{"formula": "Ge3AsTe6", "sg": "P21/m", "xc": "r²SCAN+rVV10", "states at the Fermi level [per eV per atom]": 0.29}